1. Li2MgZnAs2 (I-42d), interstitial H: the study of a defect (r²SCAN, against HSE06's band edges) defect formation energy (DFE) with E$_F$ at the center of the band gap, under defect-favoring growth conditions 1.95 eV